Computed values

Calculations on Cs2PaI2Br4 (No. 12) with r2SCAN+rVV10 yield a sizes of spin moments (with spin-orbit coupling, Pa) of 0.90 μB and a net spin moment (with spin-orbit coupling) of 0.94 μB per formula unit.

With r²SCAN, we obtain for NpRu2RhB2 (No. 65) a sizes of spin moments (with spin-orbit coupling, Np) of 3.29 μB, a sizes of spin moments (with spin-orbit coupling, Ru) of 0.18 μB and a net spin moment (with spin-orbit coupling) of 3.34 μB per formula unit.